First-principles data

Within DFT (PBE), ordered K0.5Na0.5NbO3 in R3m, #160 is found to have a theoretical minimum direct energy gap of 2.567 eV.
NiMn in P-6m2 was studied in DFT (PBEsol) (remark: not the ground state; doubtful), where its near-Fermi-level density of states (DOS, window half-width ≈ 0.2 eV) equals 1.497 states/eV per atom and its mean Fermi velocity ⟨vF⟩ equals 2.683 10⁵ m/s.
Within PET-MAD-S 1.6 (machine-learned potential), PdTa2P3F3 in Cm, #8 (remark: doubtful: it includes the strain energy of another functional's geometry) is found to have an E_form of -1.22 eV/atom.
HfSn3S4O4 in Cmmm was studied in DFT-LDA, where its near-Fermi-level density of states (DOS, window half-width ≈ 0.4 eV) equals 0.153 states/eV per atom.